Formula	Symmetry	Case	Theory	Average outward breathing displacement of the defect's nearest neighbours [Å]	Greatest distance moved by any host atom [Å]
Bi3Ba6O2	I4/mmm	neutral O vacancy, 33-atom supercell	r²SCAN	0.264	0.387
Ni3Ti3HfSi5	Pm	neutral Ti vacancy (next to 4 Ni, 6 Si and 2 Ti), 24-atom supercell	r²SCAN	-0.025	0.970
Sr2LaInTe4	P2/m	neutral Sr vacancy (site 2 of 2), 32-atom cell	r²SCAN	0.071	0.131
Bi3Mg4	I-43d	neutral Mg vacancy, 28-atom supercell	r²SCAN	-0.002	0.169
Zn4RbP3	R-3m	neutral P vacancy (4-fold site), 32-atom supercell	r²SCAN	-0.181	1.496
Bi4InTe7	P-3m1	neutral Bi vacancy (site 1 of 2), 36-atom supercell	r2SCAN+D3(BJ)	0.027	0.305
NbSi2	P3_112	neutral Nb vacancy, 27-atom supercell	r²SCAN	-0.062	0.158
CoMoVTi	F-43m	neutral Ti vacancy, 32-atom supercell	r²SCAN	-0.034	0.113
Zn4AgCa2Ge3	P-4m2	neutral Ag-on-Zn antisite (site 3 of 3), 30-atom supercell	r²SCAN	0.095	0.134
TiGeO4	P2_12_12	neutral O vacancy (next to 2 Ge and 1 Ti), 24-atom supercell	HSE06	-0.061	0.505
TiTa3C3Si	Cm	neutral Ti-on-Ta antisite (site 3 of 3), 24-atom supercell	GGA-PBEsol	-0.008	0.024
AlZnMg6	P-6m2	neutral Al-on-Zn antisite, 48-atom supercell	r²SCAN	0.019	0.022
ScRbTe2	P6_3/mmc	neutral Sc vacancy, 32-atom supercell	r²SCAN	0.075	0.120
ordered TiPtS0.5Se3.5	P3m1	neutral Pt vacancy (site 2 of 2), 36-atom supercell	r2SCAN+D3(BJ)	-0.197	0.610
RuIr7	Fm-3m	neutral Ir vacancy (next to 12 Ir), 32-atom cell	r²SCAN	-0.014	0.014
BeH2	I-42d	neutral H vacancy, 48-atom cell	r²SCAN	0.000	0.266